When the reaction Rh(cod)(Cp)* + H* → Rh(cod)* + CpH* on Rh(111) precovered with 10.2 H per nm² (1.57 nm² cell, cod: 1,5-cyclooctadiene) is calculated with harmonic transition-state theory on r²SCAN+rVV10//rev-vdW-DF2 (remark: the same calculation in rev-vdW-DF2 missed its lab check on clean surfaces' barriers; a lower path may have been missed; only an estimate, as no saddle converged; the slab's lower magnetic state isn't used; may be too fast, as any rise to the separated fragments isn't counted), the log10 of the forward rate constant in s⁻¹ at 200 °C, per site at unit coverages is 2.2, the log10 of the forward rate constant in s⁻¹ at 300 °C, per site at unit coverages is 4.0 and the log10 of the forward rate constant in s⁻¹ at 400 °C, per site at unit coverages is 5.3.
We ran harmonic transition-state theory on r²SCAN+rVV10//rev-vdW-DF2 on H2(ads) → 2 H(ads) on acac-covered Ir(211) (2.2 ligands nm⁻²) (1.82 nm² cell, acac: acetylacetonate) (remark: the same calculation in rev-vdW-DF2 missed its lab check on clean surfaces' barriers; it may split as it lands; the saddle is mainly another motion than the bond's breaking) and found that its log10 of the forward rate constant in s⁻¹ at 200 °C is 10.5, its log10 of the forward rate constant in s⁻¹ at 300 °C is 10.7 and its log10 of the forward rate constant in s⁻¹ at 400 °C is 10.8.
When the reaction Cu(CH3)* + H* → Cu* + CH4* on Al/Cu-terminated θ-CuAl2(101) is calculated with harmonic transition-state theory on r²SCAN+rVV10//rev-vdW-DF2 (remark: the same calculation in rev-vdW-DF2 missed its lab check on barriers), the log10 of the forward rate constant in s⁻¹ at 200 °C, per site at unit coverages is -1.0, the log10 of the forward rate constant in s⁻¹ at 300 °C, per site at unit coverages is 1.6, the log10 of the forward rate constant in s⁻¹ at 400 °C, per site at unit coverages is 3.4 and the log10 kb (s⁻¹ per site, unit coverages) at 300 °C is -1.4.
When the reaction Ru(C6H6)(tmm)* → Ru(tmm)* + C6H6* on Ru(0001) precovered with 10.1 O per nm² (1.59 nm² cell, tmm: trimethylenemethane) is calculated with harmonic transition-state theory on RPBE//rev-vdW-DF2 (remark: the path may rise further; only an estimate, as no saddle converged; may be too fast, as any rise to the separated fragments isn't counted; the reactant is unbound in this method, so this means little), the log10 of the forward rate constant in s⁻¹ at 200 °C is 7.6, the log10 of the forward rate constant in s⁻¹ at 300 °C is 8.6 and the log10 of the forward rate constant in s⁻¹ at 400 °C is 9.2.